First-principles data

CoCu<sub>2</sub>Al (C2/m), (010) surface plane, 8.1 Å slab; HSE06 (remark: doubtful); WF 4.00 eV
La<sub>2</sub>IrRhB<sub>2</sub>N<sub>2</sub> (P-4m2), (001) surface plane, 22.5 Å slab; optB88-vdW; WF 2.36 eV
TiNb4C4 (I4/m), (001) surface, 8.9 Å film; vdW-DF3-opt1; WF 4.05 eV
Ti<sub>2</sub>Ga (Cmcm), (001) surface plane, 11.3 Å slab; LDA; WF 4.48 eV
HfPt2S3Se3, As substituting for S (site 2 of 3) in a sheet, 1 in 9; r²SCAN+rVV10 (remark: doubtful); WF 5.82 eV
Ti<sub>4</sub>Ta<sub>2</sub>C<sub>5</sub> (C2/m), (110) surface plane, 4.4 Å slab; v2-sregTM; WF 3.28 eV
TiCoPtGa, (100) slab, thickness ≈ 10 Å; HISS; WF 4.39 eV
Rh<sub>2</sub>Ni<sub>3</sub>, (001) slab, approximately 13 Å thick, {110} in cubic notation, with platinum replacing the outermost nickel; HSE06 (remark: doubtful); WF 5.10 eV